Simulation summary

When trigonal Cd₄S₃Se (space group P3m1) is calculated with Stillinger-Weber (force field), the volume per atom is 26 Å3/atom.